{"formula": "RuAg2O2F4", "sg": "C2/m", "case": "-2% biaxial strain in the (010) plane", "xc": "HSE06 hybrid DFT", "calculated smallest direct gap [eV]": 2.124}